{"compound": "Rb3Zn2F9", "space_group": "R-3c", "method": "r²SCAN", "Drude plasma frequency [eV]": 0.49, "square root of the mean-square Fermi velocity [×10⁵ m/s]": 0.45, "bulk resistivity × electron mean free path [×10⁻¹⁶ Ω m²]": 103, "lowest free-carrier plasma energy [eV]": 0.44, "ħω_p (max) [eV]": 0.57, "ρ_0λ along the best axis [×10⁻¹⁶ Ω m²]": 74.2}
{"compound": "Sr2AuIn7", "space_group": "P-4m2", "method": "r²SCAN", "Drude plasma frequency [eV]": 4.38, "square root of the mean-square Fermi velocity [×10⁵ m/s]": 8.64, "bulk resistivity × electron mean free path [×10⁻¹⁶ Ω m²]": 23.3, "lowest free-carrier plasma energy [eV]": 2.26, "ħω_p (max) [eV]": 5.12, "ρ_0λ along the best axis [×10⁻¹⁶ Ω m²]": 17.5}
{"compound": "Ti6CuGa", "space_group": "P4/mmm", "method": "r²SCAN", "Drude plasma frequency [eV]": 2.11, "square root of the mean-square Fermi velocity [×10⁵ m/s]": 1.76, "bulk resistivity × electron mean free path [×10⁻¹⁶ Ω m²]": 21.8, "lowest free-carrier plasma energy [eV]": 1.77, "ħω_p (max) [eV]": 2.26, "ρ_0λ along the best axis [×10⁻¹⁶ Ω m²]": 19.5}
{"compound": "CMg2Zr2", "space_group": "R-3m", "method": "r²SCAN", "Drude plasma frequency [eV]": 3.29, "square root of the mean-square Fermi velocity [×10⁵ m/s]": 4.47, "bulk resistivity × electron mean free path [×10⁻¹⁶ Ω m²]": 22.5, "lowest free-carrier plasma energy [eV]": 2.55, "ħω_p (max) [eV]": 3.60, "ρ_0λ along the best axis [×10⁻¹⁶ Ω m²]": 18.7}
{"compound": "Sc6PdPt5", "space_group": "Cmmm", "method": "r²SCAN", "Drude plasma frequency [eV]": 6.21, "square root of the mean-square Fermi velocity [×10⁵ m/s]": 6.91, "bulk resistivity × electron mean free path [×10⁻¹⁶ Ω m²]": 9.04, "lowest free-carrier plasma energy [eV]": 6.09, "ħω_p (max) [eV]": 6.36, "ρ_0λ along the best axis [×10⁻¹⁶ Ω m²]": 8.73}
{"compound": "Mn4Ta5Ti", "space_group": "P4/mmm", "method": "r²SCAN", "Drude plasma frequency [eV]": 4.05, "square root of the mean-square Fermi velocity [×10⁵ m/s]": 4.85, "bulk resistivity × electron mean free path [×10⁻¹⁶ Ω m²]": 15.0, "lowest free-carrier plasma energy [eV]": 2.93, "ħω_p (max) [eV]": 4.51, "ρ_0λ along the best axis [×10⁻¹⁶ Ω m²]": 12.0}
{"compound": "ZrTi2Ni2Pd2As4", "space_group": "Pm", "method": "r²SCAN", "Drude plasma frequency [eV]": 0.79, "square root of the mean-square Fermi velocity [×10⁵ m/s]": 1.67, "bulk resistivity × electron mean free path [×10⁻¹⁶ Ω m²]": 146, "lowest free-carrier plasma energy [eV]": 0.57, "ħω_p (max) [eV]": 0.96, "ρ_0λ along the best axis [×10⁻¹⁶ Ω m²]": 100}
{"compound": "RhRuScSi", "space_group": "F-43m", "method": "r²SCAN", "Drude plasma frequency [eV]": 1.47, "square root of the mean-square Fermi velocity [×10⁵ m/s]": 3.65, "bulk resistivity × electron mean free path [×10⁻¹⁶ Ω m²]": 98.2}